DFT results

A surface Cu atom (bonded to 9 Cu, and to Cl of the adsorbate; 0.1 Å above the adsorbate-free surface's top heavy atom) beside intact adsorbed CH3Cl on bare (111)-oriented copper surface (surface coverage 1.14 nm⁻²) was studied in r²SCAN ΔSCF on r²SCAN+rVV10 geometries, where its core-level Cu 2p3/2 binding energy (from the Fermi level, calibrated to one measured line) equals 932.57 eV, its core-level Cu 2p3/2 binding-energy shift (relative to the substrate's own line) equals -0.23 eV, its initial-state part of the Cu 2p3/2 shift (relative to the substrate's own line) equals -0.28 eV and its final-state (screening) part of the Cu 2p3/2 shift (relative to the substrate's own line) equals 0.05 eV.